Calculated properties

| formula | space group | theory | remark | result |
|---|---|---|---|---|
| Mg2AgSn | P2_1/m | r2SCAN meta-GGA | - | Ag 4d electron count per atom (filled states) 9.8; Ag 4d-band center vs. E_F (occupied states) -5.51 eV; Sn 5s electron count per atom (filled states) 1.7; Sn 5s-band center vs. E_F (occupied states) -7.60 eV; Sn 5p electron count per atom (filled states) 4.0; Sn 5p-band center vs. E_F (occupied states) -2.75 eV |
| VMnB | P-62m | r2SCAN meta-GGA | - | V 3d electron count per atom (filled states) 3.9; V 3d-band center vs. E_F (occupied states) -2.41 eV; Mn 3d electron count per atom (filled states) 5.9; Mn 3d-band center vs. E_F (occupied states) -2.03 eV; B 2p electron count per atom (filled states) 2.7; B 2p-band center vs. E_F (occupied states) -3.65 eV |
| Ta5Ga2As | Fmmm | r2SCAN meta-GGA | - | average Ta Bader charge 0.66 e; average Ga Bader charge -0.94 e; average As Bader charge -1.40 e |
| C6H13NO4 | P2/c | r2SCAN+rVV10 shifted to the HSE06 gap | - | direct absorption edge (α = 1 μm⁻¹) 5.71 eV; calculated blueshift of the absorption onset from the bandgap 0.25 eV; direct absorption edge (α = 10 μm⁻¹) 7.05 eV; absorption coefficient at 589 nm from direct transitions 0.00 per μm; photovoltaic efficiency limit of a 0.5 μm film from direct optical transitions 0.0 % |
| Ti8CuC4 | C2/m | r2SCAN meta-GGA | - | volume-specific absorption cross-section σ_abs/V of a small sphere in H₂O (400–700 nm) 15 μm²/μm³; volume-specific absorption cross-section σ_abs/V of a small sphere in H₂O (700–1350 nm) 6.1 μm²/μm³ |
| Tl2LaTbSe4 | P2/m | r2SCAN+rVV10 | 4f levels left out | calculated band gap E_g 1.5 eV |
| NiBi3 | Pnma | r2SCAN+rVV10 | - | N(E_F) including spin-orbit coupling 0.46 per eV per atom |
| AgCu5F12 | P-1 | r2SCAN meta-GGA | - | shortest Cu–F distance 1.88 Å; shortest Ag–F distance 2.07 Å |
| PbGe4Se5 | C2/m | r2SCAN meta-GGA | - | Pb 6s electron count per atom (filled states) 1.9; occupied Pb 6s band center relative to the valence band maximum -8.21 eV; Pb 6p electron count per atom (filled states) 1.7; Ge 4s electron count per atom (filled states) 1.9; occupied Ge 4s band center relative to the valence band maximum -7.48 eV; Ge 4p electron count per atom (filled states) 1.9 |
| IrNb9S20 | P-1 | HSE06 hybrid DFT | - | calculated band gap E_g 0.0 eV |
| LaRuRhAs2 | I-4m2 | r2SCAN meta-GGA | metallic, and in good metals electrons carry most of the heat | bulk modulus divided by modulus of rigidity 2.70; compressional wave velocity 4.44 km s⁻¹; S-wave velocity V_S 2.21 km s⁻¹; Debye velocity 2.48 km s⁻¹; θ_Debye 275 K; κ_min 0.68 W/mK |
| AuCu3-type YbTl3 | - | r2SCAN meta-GGA | - | volume-specific absorption cross-section σ_abs/V of a small sphere in H₂O (400–700 nm) 15 μm²/μm³; volume-specific absorption cross-section σ_abs/V of a small sphere in H₂O (700–1350 nm) 1.6 μm²/μm³ |
| PdCu3Ga3 | P6_3/m | r2SCAN meta-GGA | - | abs(C_Q) for Cu 5.84 MHz; highest Cu NQR frequency 2.94 MHz; electric field gradient V_zz at Ga 2.79 ×10²¹ V/m²; gallium electric field gradient (EFG) asymmetry parameter 0.49; abs(C_Q) for Ga 11.5 MHz; highest Ga NQR frequency 5.99 MHz |
| Hf6MnSb2 | P-62m | r2SCAN meta-GGA | - | G 64.8 GPa; Young modulus 165 GPa; negative ratio of transverse to axial strain 0.27; density ρ 12.1 g/cm³; incompressibility K 117 GPa; universal anisotropy 0.44 |
| CsAsS | C2/m | r2SCAN+rVV10 | - | calculated band gap E_g 0.7 eV |
| ordered Ba0.5Ca0.5Rh2 | F-43m | r2SCAN meta-GGA | - | volume dependence of the magnetic moment, ∂ln m/∂ln V 1.81; incompressibility K 117 GPa |